Calculated properties

formula; symmetry; system; method; remark; result
V2P; I4/mcm, tetragonal; -; MS-PBEl; doubtful: it includes the strain energy of another functional's geometry; heat of formation -0.68 eV/atom
CaTiP2O8; C2/m, monoclinic; biaxial ε∥ = +2.4%, (100) plane; DFT (PBEsol); -; theoretical band-gap energy 2.33 eV